| formula | symmetry | case | theory | remark | mean electron effective mass [m_e] | expt. |
|---|---|---|---|---|---|---|
| Sr2HfTiO6 | #123 | external pressure of 2.5 GPa | PBEsol | doubtful | 0.64 | - |
| SnSi5C6 | #8 | (001) plane strained biaxially by -3%, remaining dimensions unchanged | GFN1-xTB (tight binding) | doubtful | 0.41 | - |
| tetragonal zircon BiVO4 | I41/amd | - | PBE | - | 1.24 | - |
| CuAu-ordered Ga0.5Al0.5N | - | - | PBEsol | - | 0.25 | - |
| Sc3YAl2N6 | #8 | - | PBE | - | 0.66 | - |
| ordered Hg0.125Mg0.875Te | #6 | - | PBEsol | - | 0.15 | - |
| GaB2P3 | #119 | - | PBE | - | 0.34 | - |
| ordered MgS0.5Se0.5 | #123 | uniaxial [110] strain of +0.75% | WC | - | 0.31 | - |
| BaSrTi2O6 | #123 | (001) plane strained biaxially by +1.5% | PBE | - | 0.61 | - |
| YIn3O6 | #146 | in the unit cell of BiIn3O6 | PBEsol | - | 0.24 | - |
| ordered Zr0.25Ti0.75O2 | #65 | (010) plane strained biaxially by -2.4% | PBE | doubtful | 0.98 | - |
| Y2Sc2InN5 | #8 | - | revPBE | doubtful | 0.49 | - |
| 3C-GaP | - | uniaxial [110] strain of -2% | PW91 | - | 0.31 | GaP (F-43m): electron mass = 0.25 m_e (n-type, cyclotron mass, B along [100], pulsed-field cyclotron resonance) |
| MgSnS2 | P4/nmm | at 4 GPa | LDA | - | 0.42 | - |
| GaAl3Sb4 | Cc | - | PBEsol | - | 0.08 | - |
| LiI | #186 | (0001) plane strained biaxially by -2.25% | PBE+D3 | - | 0.34 | - |
| CdP2 | Pna21 | - | PBEsol | - | 0.50 | - |
| Ga6InN7 | #166 | external pressure of 6 GPa | BLYP | - | 0.23 | - |
| ordered Ge2.5Si0.5N4 | #166 | uniaxial [1-100] strain of -3.6% | PBEsol | - | 0.36 | - |
| MgZnSi2O6 | #8 | in the unit cell of MgZnGe2O6 | PBEsol | - | 0.32 | - |
| InAlPAs | #160 | (0001) plane strained biaxially by -1.5% | LDA | - | 0.07 | - |
| SrPbSc4O8 | #38 | - | r2SCAN | - | 0.90 | - |
| Al3B5N8 | Cm | +2% uniaxial strain along [100], other dimensions held | GLLB-SC | - | 0.43 | - |
| YIn4N5 | #87 | (001) plane strained biaxially by -0.75% | r2SCAN | - | 0.13 | - |